Calculated properties

amorphous InGaZnO4 (cooled at 270 K/ps), O atom (bonded to 1 In, 1 Ga and 1 Zn at 1.82 to 2.04 Å), defect-free, quenched sample 3
functional: r2SCAN with semicore states
remark: such values missed their lab check; a learned potential made the glass
¹⁷O quadrupolar coupling constant C_Q: 5.83 MHz